Simulation summary

| Crystal | Space group | Case | Functional | Remark | Result |
|---|---|---|---|---|---|
| vitreous HfSiO4 | - | reaction Hf-O + H2O → Hf-OH + H-O of one molecule with one Hf-O bond, at one 1.98 Å bond picked as typical, with the attacked Hf bonded to 6 O, and the leaving O to 1 Si and 1 Hf at an angle of 134° to the bond | PBE0-D3(BJ) on r2SCAN+rVV10 geometries | not checked against measurements; a learned potential made the glass; other bonds change too; the search is unsure in glasses with a metal | energy of the molecule beside the bond before it reacts (relative to the free gas and the empty glass) -1.12 eV |
| N-doped amorphous In-Ga-O (one N_O, In:Ga = 1:2) | - | at an O site originally bonded to Ga at 1.89 Å, Ga at 2.10 Å, In at 2.21 Å, In at 2.24 Å | hybrid DFT (HSE06) | a learned potential made the glass; not checked against measurements, and a related check on crystals missed; a single hole may be bound too weakly; one site in one model | transition level below conduction band (+1/0) 0.58 eV; transition level below conduction band (0/-1) 1.10 eV; transition level above valence band (+1/0) 2.19 eV; transition level above valence band (0/-1) 1.66 eV |
| the reaction AlCl2I* → AlCl2* + I* on Al-terminated Al3Ta(110) | - | - | optB88-vdW//rev-vdW-DF2 | the same calculation in rev-vdW-DF2 missed its lab check | activation barrier from the adsorbed reactant 0.42 eV; energy of the transition state relative to the gas-phase reactant -2.00 eV |
| Al3Sc | Pm-3m | S trapped at a vacancy of Al | r2SCAN+rVV10 on rescaled r2SCAN geometries | not checked against measurements | log10 of the vacancies per host atom needed to trap half of the S (100 °C) -41.4; log10 of the vacancies per host atom needed to trap half of the S (400 °C) -23.1; log10 of the vacancies per host atom needed to trap half of the S (800 °C) -14.6 |
| gas-phase dissociation In(C5Me5)Me⁻ (rearranged) → InMe⁻ + C5Me5 | - | - | ωB97M-V//ωB97X-D3(BJ) | not checked against measurements; a structure keeps a stray imaginary mode | dissociation energy at 0 K 2.49 eV |
| AlMe2Cl adsorbed on AlN(10-10), with one NH2 on each top Al and one H on each top N | - | coverage 1.08 per nm², intact | r2SCAN+rVV10 | - | deformation energy of the surface 0.76 eV; deformation energy of the adsorbate 0.66 eV; interaction energy of the deformed adsorbate and surface -3.23 eV; nonlocal dispersion term of the adsorption energy -0.38 eV |
| α-cristobalite SiO2(101) with 4.9 Q³ silanols/nm² | - | C atom (in a molecule with no bond to the surface; bonded to H, O and 2 C) of intact adsorbed iPrOH, coverage 0.61 per nm² | r2SCAN+rVV10 | - | bond length C-H 1.10 Å; bond length C-O 1.45 Å; shortest bond length C-C 1.51 Å; longest bond length C-C 1.52 Å; height above the adsorbate-free surface's top heavy atom 2.4 Å |
| cyclo[CCCHCHCH] adsorbed on Co/Si-terminated CoSi(100) | - | - | r2SCAN+rVV10//rev-vdW-DF2 | the same calculation in rev-vdW-DF2 missed its lab check; the slab's lower magnetic state isn't used | formation energy (against CH4(g) and H2(g)) 6.79 eV |
| Me-amd adsorbed on Al-terminated θ-CuAl2(001) precovered with 8.2 N per nm² | - | 1.46 nm² cell, Me-amd: N,N'-dimethylacetamidinate | rev-vdW-DF2 | the surface itself rearranges; the search may have missed a lower arrangement of the layer; may include a further rebuilding of the surface | net Bader charge on the adsorbate -0.91 e; work function change on adsorption -0.75 eV; highest harmonic wavenumber of the adsorbate 3088 cm-1 |
| oxygen vacancy near the Si4O5N2/Si(001) interface | - | 0.3 Å into the amorphous Si4O5N2 from interface 1, total charge 0, reaction: Si-Si + HF → Si-F + H-Si | HISS + transition-state theory with a kT/h prefactor | one path at one site in one model; the reactants have a lower arrangement; not checked against measurements | log10 of the zero-point-corrected forward rate per second (at 125 °C) 8.3; log10 of the zero-point-corrected forward rate per second (at 400 °C) 10.4 |
| wurtzite GaN with 4.17% B on the cation sublattice | - | (0001) film at +1% biaxial strain, one quasi-random Ga46B2N48 cell, uniform polarization reversal through the layered hexagonal structure | DFT-LDA | - | spontaneous polarization (half the charge switched along c) 135.0 μC/cm² |
| isolated Ni⁰–Hg⁰ atom pair | - | lowest electronic state found | scalar-relativistic r2SCAN | - | highest occupied orbital energy (2.4 Å apart) -4.17 eV |
| *RuF5 + *B → *RuF4 + *BF on Ru(0001) | - | - | r2SCAN+rVV10//rev-vdW-DF2 | this method puts whole depositions too far uphill | reaction energy (each species adsorbed separately) -1.57 eV |
| surface-bound HfBr3 on (210)-oriented HfSi (silicon termination, axial lengths b < c < a) | - | - | rev-vdW-DF2 | - | zero-point energy change on adsorption 0.02 eV; net Bader charge on the adsorbate -0.21 e; work function change on adsorption (one adsorbate per 1.07 nm²) -0.05 eV; highest harmonic wavenumber of the adsorbate 209 cm-1 |
| a-In-Ga-O (cation ratio In:Ga = 1:1) | - | O atom (bonded to 1 In and 2 Ga at 1.85 to 2.23 Å), defect-free, quenched sample 3 | r2SCAN with semicore states | such values missed their lab check; a learned potential made the glass | quadrupole coupling C_Q of ¹⁷O 6.17 MHz |
| gas-phase dissociative electron attachment e⁻ + BHMeCl → BHMe⁻ + Cl | - | - | B2GP-PLYP-D3(BJ)//ωB97X-D3(BJ) | not checked against measurements | thermochemical threshold energy at 0 K 5.39 eV |
| atomic O adsorbed on bare 4H-SiC(11-20) | - | coverage 0.93 per nm² | r2SCAN+rVV10 | this method missed its lab check; a bond of the surface opens | adsorption energy (negative if bound) -5.52 eV; adsorption energy (against half a free O2 molecule) -2.69 eV |
| a free-standing (111) film of 6 cation layers cut from polar orthorhombic (Pca21) HfO2 | - | polar axis c, bare | r2SCAN on r2SCAN+rVV10 geometries | not checked against measurements | energy of the crystal that it was cut from relative to the bulk monoclinic (P21/c) phase 61.7 meV per cation; vacuum level at the polarization's positive face minus that at its negative face -2.72 eV |
| the gas-phase dissociative ionization e⁻ + RhI → Rh + I⁺ + 2 e⁻ | - | - | PBE0-D3(BJ)//ωB97X-D3(BJ) | not checked against measurements; includes a large, rough spin-orbit shift; a ground state's spin is unsure; an atom's spin-orbit lowering may be too small | thermochemical threshold energy at 0 K 13.03 eV |
| 180° DW on (21-30) in wurtzite-type LiI | - | an IDB* with a kink every 2½ cells, whose step moves those kinks, at -3% biaxial strain across the polar axis | HSE06 on r2SCAN+rVV10 geometries | not checked against measurements | wall energy 32.5 mJ/m²; barrier for the whole wall to move one step 23.7 mJ/m² |
| amorphous Si3N4 surface with 4.3 NH2 nm⁻² and 4.3 NH nm⁻² | - | tris(tert-butoxy)(hydroxy)silane adsorbed, 1.16 nm² cell | transition-state theory on r2SCAN+rVV10 | not checked against measurements; crowded by its periodic images; one patch of a glass that a learned potential made; the slab has a lower form | Arrhenius activation energy of molecular desorption (250 °C) 1.35 eV; log10 of the prefactor of molecular desorption in s⁻¹ (250 °C) 19.6; log10 of the rate constant of molecular desorption in s⁻¹ (150 °C) 3.5; log10 of the rate constant of molecular desorption in s⁻¹ (250 °C) 6.6; log10 of the rate constant of molecular desorption in s⁻¹ (350 °C) 8.7; log10 of the rate constant of molecular desorption in s⁻¹ (450 °C) 10.2 |
| Au2TiAl | Fm-3m | r2SCAN structure | HSE06 + Boltzmann transport with a constant mean free path | the same calculation in r2SCAN missed its lab check; the lattice has imaginary phonons at 295 K in one or more functionals | ordinary weak-field Hall coefficient at 295 K (negative if electron-like) -3.96 ×10⁻¹⁰ m³/C |
| CH3I adspecies on the Si-terminated (011) surface of IrSi (cell axes b < a < c) | - | - | detailed balance with unit sticking on r2SCAN+rVV10//rev-vdW-DF2 | the same calculation in rev-vdW-DF2 missed its lab check on binding energies | log10 of the desorption rate constant in s⁻¹ (200 °C) 8.1; log10 of the desorption rate constant in s⁻¹ (300 °C) 9.2; log10 of the desorption rate constant in s⁻¹ (400 °C) 10.0 |
| clean copper (111) surface | - | reaction HfCp(NMe2)3 → Hf(C5H5)(NMe2)2* + NMe2* (HfCp(NMe2)3 = (cyclopentadienyl)tris(dimethylamido)hafnium) at a full inhibitor layer of pyrrole (bound by pyrrole → C4H4N* + ½ H2; 4.0 per nm²), less one molecule per cell,, 1.48 nm² cell, gas at 10 Pa | transition-state theory on optB88-vdW//r2SCAN+rVV10 | not checked against measurements; a surface atom is drawn up, over an unknown barrier; from a constrained structure, not a true saddle; the inhibitors move aside, over an unknown barrier; the product can fall back, so it assumes a further step that takes 1 s; with estimated vibrations | log10 of the net rate per site in s⁻¹, ignoring competing reactions (150 °C) -9.0; log10 of the net rate per site in s⁻¹, ignoring competing reactions (250 °C) -10.5; log10 of the net rate per site in s⁻¹, ignoring competing reactions (350 °C) -11.6 |
| gas-phase dissociation pyrrolidine → C4H8N (SMILES [CH]1CCCN1) + H | - | - | B2GP-PLYP-D3(BJ)//ωB97X-D3(BJ) | not checked against measurements | bond dissociation energy at 0 K 3.71 eV |
| Chevrel phase LiMo6S8 | - | r2SCAN structure | LAK | - | mean Fermi velocity 2.20 ×10⁵ m/s |
| SiMe3(NMe2) adsorbed on bare amorphous InGaZnO4 | - | coverage 0.86 per nm², intact | r2SCAN+rVV10 | not checked against measurements; one small patch, and a learned potential made the glass | adsorption energy (negative if bound) -1.97 eV |
| monoclinic (P21/c) ZrO2 with Ca on 3.12% of the cation sites and compensating vacancies on 1.56% of the O sites | - | clamped to the polar phase's (111) plane at +1% biaxial strain, in its own lowest orientation, one quasi-random Zr31CaO63 cell | DFT (r2SCAN) | not checked against measurements | energy relative to the polar Pca21 film 23.4 meV per formula unit |
| gas-phase dissociation toluene → CH2Ph + H | - | - | PBE0-D3(BJ)//ωB97X-D3(BJ) | not checked against measurements | bond dissociation energy at 0 K 3.67 eV |
| the gas-phase dissociative ionization e⁻ + MnI → Mn + I⁺ + 2 e⁻ | - | - | ωB97M-V//ωB97X-D3(BJ) | not checked against measurements; includes a large, rough spin-orbit shift | thermochemical threshold energy at 0 K 12.29 eV |
| Al3Ti (titanium trialuminide) | I4/mmm | (110) facet, outer planes as cut: Al2/AlTi/Al2/AlTi at depths of 0.0/1.4/2.7/4.1 Å, axes: 3.8 × 3.8 × 8.6 Å | rev-vdW-DF2 | not checked against measurements | work function 4.30 eV |
| gas-phase reaction CH3CH(CH3)OH → CH3CHOH + CH3 | - | - | ωB97M(2)//PBE0-D3(BJ) | not checked against measurements | reaction enthalpy at 298 K 367.1 kJ/mol |